Calculations on the (001) surface of Na1 Si2 (#213) (6.4 Å film) with DFT-PBE yield an electron affinity of 3.91 eV.

With DFT-PBEsol, we obtain for the point defect Ta_Ti in a sheet of Hf1 Se6 Ti1 Zr1 (1 in 4) a work function of 5.19 eV.

With revPBE, we obtain for the point defect P_Ge (site 3 of 3) in Ge3 Si5 (#156) (1 in 12) a substitution energy of 0.36 eV.

With DFT-PBEsol, we obtain for a neutral Ge vacancy in Si3C2Ge (P3m1) (24-atom cell) a mean outward shift of the defect site's first shell of neighbours of -0.100 Å and a largest shift of a host atom of 2.195 Å.

Calculations on Ge1 Hf2 O6 (#5) with MACE-MPA-0 (machine-learned potential) yield an energy of formation of -2.95 eV/atom.

Calculations on the (10-10) surface of Co1 Pd1 (#166) (5.4 Å film) with DFT-PBE yield a work function of 4.64 eV.

With DFT (r2SCAN), we obtain for the (111) surface of fcc Co (4.1 Å film) a work function of 4.91 eV. As measured, Co (fcc, Fm-3m) has a work function of 5 eV.

Calculations on a (11-20) film of CoCu (about 7 Å thick, with Ni for the outermost Co) with DFT-PBEsol yield a work function of 4.53 eV.